Simulation summary

Q: What does r2SCAN+SOC give for BaAsF (Cmcm, No. 63) (remark: doubtful)?
A: The density of states within about 0.2 eV of the Fermi level is 0.163 states/eV per atom.

Task: estimate the HSE06 result for Mg2ZrRh (F-43m).
Answer: density of states within about 0.4 eV of the Fermi level 0.752 states/eV per atom

Q: What does r2SCAN give for AlAu8Pd2 (C2/m, No. 12)?
A: The shortest distance between two atoms is 2.771 Å.

Task: estimate the r2SCAN result for Pd12Sr (Immm, No. 71).
Answer: lattice constant a 5.231 Å, lattice constant b 9.098 Å and lattice constant c 9.099 Å

Task: estimate the HSE06 result for a Ca substitutional on Rh (Ca_{Rh}) in Rh3Ti (Pm-3m, No. 221) (1 of 24 replaced).
Answer: substitution energy 2.68 eV

Q: What does vdW-DF2 give for a W substitutional on Ti (W_{Ti}) in TiNb2Hf2C5 (R3m, No. 160) (1 of 4 replaced) (remark: doubtful: it includes the strain energy of another functional's geometry)?
A: The substitution energy is 1.76 eV.

Task: estimate the PBEsol result for a PtMnBaO6(11-20) slab (P312, No. 149) (thickness t = 5.1 Å).
Answer: magnetic moment 0.11 μB per atom

Task: estimate the HSE06 result for a Bi substitutional on Mg (Bi_{Mg}) in B4 MgSe (1 of 24 replaced).
Answer: substitution energy 3.91 eV

Q: What does PET-MAD-S 1.6 (machine-learned potential) give for Pd4Mo4W7V (I4mm, No. 107)?
A: The bulk modulus is 223 GPa.

Task: estimate the rVV10+U result for a Fe substitutional on Cu (Fe_{Cu}) in CuSbTe (Pnma, No. 62) (1 of 8 replaced) (remark: doubtful: the moment doesn't fit the electron count, so bands are partly filled on this k-mesh).
Answer: net spin moment of the cell 2.896 μB and largest spin moment on one atom 2.847 μB

Q: What does HSE06 give for the (100) surface of Zr2PdH2 (I4/mmm) (4.7 Å film)?
A: The density of states within about 0.2 eV of the Fermi level is 0.445 states/eV per atom.

Task: estimate the HSE06 result for a P substitutional on O (P_{O}) (site 1 of 5) in Ti4Sr4O11 (Pmm2, No. 25) (1 of 22 replaced).
Answer: density of states within about 0.4 eV of the Fermi level 0.099 states/eV per atom, spin polarisation near the Fermi level 88.52 %, net spin moment of the cell 3 μB and largest spin moment on one atom 0.575 μB